{"formula": "AsCuPY", "sg": "P4/nmm", "case": "Hf dopant on an Y site, substituted fraction x = 1/8", "xc": "PET-OMat-S (machine-learned potential)", "energy of substitution [eV]": 1.07}
{"formula": "Ga4Al3As7", "sg": "P1", "case": "Te substituting for As (site 6 of 7), 1 in 14", "xc": "LDA", "remark": "doubtful", "energy of substitution [eV]": 1.01}
{"formula": "C2SiTi", "sg": "P63mc", "case": "Nb dopant on a Ti site, substituted fraction x = 1/8", "xc": "SCAN", "remark": "doubtful: it includes the strain energy of another functional's geometry", "energy of substitution [eV]": 1.05}
{"formula": "WMoSeTe3", "sg": "P3m1", "case": "I substituting for Te (site 2 of 3), 1 in 12", "xc": "rev-vdW-DF2", "energy of substitution [eV]": 0.67}